{"compound": "indium gallium zinc oxide", "space_group": "P2/m", "system": "aluminum–vacancy complex (Al_{Ga}–V_{Zn}), Ga/Zn row ordering, q = -2, point group C1", "method": "PBEsol at r2SCAN's lattice", "average distance between the defect Al atom and 3 neighboring O atoms [Å]": 1.815}
{"compound": "α-quartz SiO2", "space_group": "P3221", "system": "Al on Si's site next to Mg on Si's site, charge -1, C1 symmetry", "method": "PBEsol at r2SCAN's lattice", "average distance between the defect Al atom and 3 neighboring O atoms [Å]": 1.720, "O–O bond length at the defect [Å]": 1.507}
{"compound": "beta-gallium sesquioxide", "system": "aluminum–gallium complex (Al_{Ga}–Ga_{i}), q = +1, 4-coordinate Ga site, point group Cs", "method": "RPBE at r2SCAN's lattice", "remark": "the structure may be metastable in r2SCAN", "average distance between the defect Al atom and 3 neighboring O atoms [Å]": 1.745}